Simulation summary

We ran rev-vdW-DF2 on atomic Cl adsorbed on Ni/Si-terminated NiSi(111) precovered with 1.9 dmap per nm² (1.54 nm² cell, dmap: 1-dimethylamino-2-propoxide) (remark: the layer has a lower arrangement that the search missed) and found that its shortest bond from adsorbate Cl to surface Si is 2.14 Å.
We ran rev-vdW-DF2 on monatomic chlorine adsorbed on the Si-terminated (112) facet of tetragonal-phase WSi2 after adsorption of 12.1 fluorine atoms per square nanometer (in-plane cell area 1.24 nm²) (remark: the surface itself rearranges; the layer rearranges into a higher form than its reference, and a lower one may exist; the layer has a lower arrangement that the search missed; the search may have missed a lower arrangement of the layer; may include a further rebuilding of the surface) and found that its shortest bond from adsorbate Cl to surface Si is 2.06 Å.